Computed values

LAK ΔSCF on r²SCAN geometries run on amorphous indium gallium zinc oxide with an atomic ratio of In:Ga:Zn = 1:3:2, O atom (neighbours Ga at 1.85 Å (which has 4 O), Ga at 1.90 Å (4 O), Zn at 2.19 Å (5 O), Ga at 2.26 Å (5 O); 3.11 Å from the defect) at an O vacancy with one H 3.9 Å away (charge -1; as H on metal; the missing O was bonded to 1 Ga and 3 Zn; the metals nearest to the vacant site are Ga at 1.6 Å, Zn at 1.6 Å, Ga at 2.0 Å, Ga at 3.2 Å and Ga at 3.3 Å) (remark: not checked against measurements; a learned potential made the glass; it may ionize in a larger cell; metals trap two of the electrons, and in HSE06 such forms are almost never as stable as charge +1; without the cell's charged background, about 0.2 eV higher per unit of positive charge) finished: O 1s core-level binding energy shift relative to the O average in the defect-free film = -0.04 eV
r²SCAN run on C54 TiSi2(001)/TiN(111) (N-terminated) coincidence interface with P at a substitutional Ti site, one solute atom per 1.38 nm², matched at 7:19 surface cells, rotated by 4.2°, TiN strained by -3.1% and -3.6%, with a the shortest axis and c the longest (remark: not checked against measurements; an idealized interface, with no sites tried inside the TiN; the fracture surfaces are metastable; the conductor would break within itself first) finished: ΔE_FS of a substitutional solute, bulk TiSi2 site to TiSi2 fracture surface (negative if bound) = -6.26 eV
r²SCAN run on single O atom inserted into amorphous Ti60Ni40, one cell, ground-state site, nearest neighbors Ti at 2.09, 2.09, 2.12, 2.13, 2.14 and 2.17 Å, without ZPE correction (remark: not checked against measurements; a learned potential made the glass) finished: absorption energy per atom at the most stable site relative to triplet-state O2 gas = -5.87 eV
r²SCAN run on amorphous La2O3 with one added Sn atom, q = +3, ensemble mean over amorphous models, lowest-energy site in each (remark: this method missed its lab check; a learned potential made the glass; an electronic state is unsure) finished: distance between Sn and the closest atom = 2.00 Å